{"formula": "Ba₄GeTeI₂", "sg": "P2/m, monoclinic", "xc": "SG4", "bulk modulus [GPa]": 21}
{"formula": "YLa₃Si₄", "sg": "Amm2, orthorhombic", "xc": "r2SCAN", "bulk modulus [GPa]": 72}
{"formula": "GaCd₂LiS₄", "sg": "I4̄2m, tetragonal", "xc": "r2SCAN", "bulk modulus [GPa]": 53}
{"formula": "HfTe₃Se", "sg": "Ama2, orthorhombic", "xc": "PET-OMAD-S (machine-learned potential)", "bulk modulus [GPa]": 32}
{"formula": "ordered Cd₀.₅Zn₀.₅S₀.₇₅Se₀.₂₅", "sg": "Fmm2, orthorhombic", "xc": "PBEsol", "bulk modulus [GPa]": 66}
{"formula": "CoPtAl2", "sg": "P4/mmm", "xc": "PET-OMat-S (machine-learned potential)", "bulk modulus [GPa]": 178}
{"formula": "ordered Sr₀.₅Ca₀.₅RuPb₂O₆", "sg": "P1̄, triclinic", "xc": "SevenNet-l3i5 (machine-learned potential)", "bulk modulus [GPa]": 82}
{"formula": "CmCd3O4", "sg": "Pm-3m", "xc": "PBEsol", "bulk modulus [GPa]": 137}